First-principles data

r²SCAN gives Ti3MoCuNi (I4/mmm) (+2% equibiaxial strain in (110), other strain components zero) a minimum optical phonon frequency ω_min at the Γ point (imaginary modes negative) of -52.07 cm-1.